Calculated properties

We ran r2SCAN on BaMgAl [Pnma, No. 62] and found that its nearest neighbours (Mg–Al) is 2.97 Å and its nearest neighbours (Ba–Mg) is 3.54 Å.